Computed values

formula & symmetry & method & ΔHf [eV/atom] \\
\hline
Ag2Be2SnS5 & Pna21 & r2SCAN+rVV10 & -0.62 \\
TiCrF₈ & #88 & r2SCAN+U+rVV10 & -3.09 \\
GeTaO4 & Cmcm & r2SCAN meta-GGA & -2.31 \\
ReMn₂O₆ & #162 & r2SCAN meta-GGA & -1.88 \\
GaNi₆Co & #123 & r2SCAN meta-GGA & -0.14 \\
SrMo2O4 & P21/m & r2SCAN meta-GGA & -2.19 \\
ZnV₃N & #166 & r2SCAN meta-GGA & -0.60 \\
ZrScMgN₃ & #156 & r2SCAN meta-GGA & -1.77 \\
SnGe₂O₅ & #14 & r2SCAN+rVV10 & -1.74 \\
ZnSiO₂ & #1 & r2SCAN meta-GGA & -2.23 \\
Nb₈TiCrO₇ & #123 & DFT (PBEsol) & -1.72 \\
MgCr(CO3)2 & C2 & r2SCAN+U+rVV10 & -1.99 \\